According to HSE06, PrGaTeO6 [P-31c] (remark: 4f levels left out) has a theoretical band gap of 5.24 eV.
According to r2SCAN, La2Ag3GaAl4 [P-4m2] has a width of hyperbolic range of 0.00 eV and a mean interband ε2 from 800 to 2500 nm of 26.
At the r2SCAN level, NbPd8Cu2 [C2/m] shows a mean Bader basin volume (Nb) of 12.3 Å³, a mean Bader basin volume (Pd) of 15.5 Å³ and a mean Bader basin volume (Cu) of 11.6 Å³.
At the r²SCAN+U level, Zn3MnO4 [Pmn21] shows a mean Bader basin volume (Zn) of 10.6 Å³, a mean Bader basin volume (Mn) of 11.8 Å³ and a mean Bader basin volume (O) of 13.5 Å³.
At the r2SCAN level, Ca6IrZn [Amm2] shows an energy of formation of -0.22 eV per atom.
According to r2SCAN, NbOF3 [P212121] has a field gradient Vzz (Nb) of -5.06 ×10²¹ V/m², a field gradient's asymmetry (Nb) of 0.94, a quadrupole coupling size (Nb) of 39.1 MHz, a highest NQR line (Nb) of 6.03 MHz, a field gradient Vzz (O) of 1.80 ×10²¹ V/m² and a field gradient's asymmetry (O) of 0.30.
At the r2SCAN level, Hf2ZnSb3 [P-4m2] shows a states at Fermi level with spin-orbit coupling of 0.47 per eV per atom.
At the r2SCAN level, WCoPt [Imm2] shows a mean Bader charge (W) of 0.88 e, a mean Bader charge (Co) of 0.01 e and a mean Bader charge (Pt) of -0.90 e.